Computed values

* monoclinic Ag$_2$AuBa$_4$ (space group C2/m, #12): PET-OMAD-S (machine-learned potential) volume 39 Å³ per atom
* Y2Pt4GeSi3 (space group P-4m2): LAK density of states within about 0.4 eV of the Fermi level 0.435 states/eV per atom
* tetragonal InMg$_2$NaSe$_4$ (space group I$\bar{4}$2m, #121), (1 0 0) surface, 12.5 Å film: PBEsol calculated band gap 1.3 eV
* cubic Ga$_4$Mn (space group Im$\bar{3}$m, #229), Mn-site Pt, 1 in 8: r2SCAN (remark: doubtful) net spin moment of the cell 1.72 μB